r2SCAN gives Al substituting for Ir at the Σ5 (310)[001] symmetric tilt grain boundary in CsCl-type IrAl (one antisite atom per 0.85 nm²) (remark: not checked against measurements) a segregation energy at the most stable site, relative to a substitutional site in bulk IrAl (negative = favorable segregation) of -1.67 eV.